DFT results

ZrTiH2 (space group #47)
functional: PBE+rVV10L
density of states within about 0.4 eV of the Fermi level: 0.604 states/eV per atom

cubic boron phosphide, (110) facet, film thickness 4.8 Å
functional: PET-OMAD-S (machine-learned potential)
surface energy: 2.22 J/m²

Hf2GeSiO8 (space group I-4), Nb substituting for Hf (site 2 of 2), 1 in 4
functional: PBE
lattice constant a: 4.826 Å
lattice constant c: 10.45 Å
mean distance from the doped site to its 8 nearest neighbours: 2.185 Å
change in volume per atom: -0.771 %

PtAuSn4 (space group #166), bismuth dopant on a tin site (Bi_Sn) (10-fold site), 1 out of 16
functional: RPBE
remark: doubtful: it includes the strain energy of another functional's geometry
substitution energy: 0.36 eV